First-principles data

Calculations on P incorporated on the S sublattice (P_{S}) in O3-type sodium chromium disulfide (1/14 substitution) with PBEsol yield a total spin magnetic moment of the cell of 20 μB and a largest single-site spin moment (m_max) of 2.653 μB.

Calculations on Sn incorporated on the As sublattice (Sn_{As}) (next to 4 Ga) in AlGa5P3As3 (P1) (1/9 substitution) with PBEsol (remark: doubtful) yield a total spin magnetic moment of the cell of 0.120 μB and a largest single-site spin moment (m_max) of 0.009 μB.